First-principles data

Task: estimate the DFT-HSE06 result for Mg2GeO4 in I-42d ((001) biaxial strain, ε = -3%).
Answer: lattice constant a 6.891 Å, lattice constant c 6.966 Å, density 3.720 g/cm³, mean distance to the nearest neighbour 1.810 Å, shortest distance from Ge to its first shell of neighbours 1.752 Å and longest distance from Ge to its first shell of neighbours 1.752 Å
Experiment gives unstrained Mg2GeO4 (olivine, Pnma) a density of 4.018 g/cm³ (298 K).

Q: What does SevenNet-l3i5 (machine-learned potential) give for CdLaAu2Zn2 in P-3m1?
A: The bulk modulus is 75 GPa.

Task: estimate the HSE03 result for TaSiGe in P3_112 (-0.8% [0001] uniaxial strain).
Answer: density of states within about 0.2 eV of the Fermi level 0.297 states/eV per atom, energy relative to the unstrained cell 1.350 meV/atom and uniaxial stress, positive in tension -3.698 GPa

Q: What does DFT-PBEsol give for Sn3CGe2 in P-4m2?
A: The density of states within about 0.4 eV of the Fermi level is 0.169 states/eV per atom.

Q: What does SevenNet-0+D3(BJ) (machine-learned potential) give for Ca2AlTaO6 in Fm-3m?
A: The energy of formation is -3.16 eV per atom.

Task: estimate the PET-OMAD-S+D3(BJ) (machine-learned potential) result for AlSBr in P21/m (remark: doubtful: it relaxed to a cell whose proportions differ from the given one's by over 8%).
Answer: energy of formation -1.21 eV per atom

Task: estimate the DFT-PBEsol result for ScCu2Al3 in P6/mmm (lattice fixed to that of YCu2Al3).
Answer: density of states within about 0.2 eV of the Fermi level 0.314 states/eV per atom

Task: estimate the HSEsol result for Co3CuAl3 in R3m.
Answer: density of states within about 0.2 eV of the Fermi level 0.341 states/eV per atom, spin polarisation near the Fermi level -33.86 % and largest spin moment on one atom 2.099 μB

Task: estimate the MACE-MPA-0 (machine-learned potential) result for Ba2ScAuS6 in Fm-3m.
Answer: longitudinal speed of sound in a polycrystal 4.209 km/s, transverse speed of sound in a polycrystal 1.974 km/s and elastic Debye temperature 226.9 K

Task: estimate the DFT-PBEsol result for WSn3S4Se4 in R3m.
Answer: volume 24.3 Å³ per atom

Q: What does DFT-PBEsol give for Zn2PtO4 in Cmmm (remark: without LO-TO splitting)?
A: The top optical phonon is 583 cm⁻¹.

Q: What does DFT-PBEsol give for ordered In1.5Al0.5O3 in R3 (at 9 gigapascals) (remark: doubtful)?
A: The hole mass (harmonic mean over directions) is 2.406 m_e.

Task: estimate the DFT-r2SCAN result for ScNi2Cd in Fm-3m.
Answer: density 7.616 g/cm³, mean distance to the nearest neighbour 2.690 Å, lattice constant a 6.211 Å and mean distance from the Ni site to its 8 nearest neighbours 2.690 Å

Q: What does DFT-HSE06 give for Fe2Mg2OTe3 in P-4m2 (90° magnetic spiral)?
A: The largest spin moment on one atom is 3.439 μB.

Task: estimate the DFT-HSE06 result for SrCaPd2Al4Si2 in C2 (under biaxial strain of +2.4% in the (100) plane, other dimensions fixed).
Answer: theoretical band gap 0.00 eV

Task: estimate the DFT-r2SCAN result for Pd2Cu2Ag3 in Cm ((010) biaxial strain, ε = +2%).
Answer: lattice constant a 9.072 Å, lattice constant b 3.701 Å, lattice constant c 6.350 Å, density 10.44 g/cm³, mean distance to the nearest neighbour 2.697 Å and shortest distance from Cu to its first shell of neighbours 2.652 Å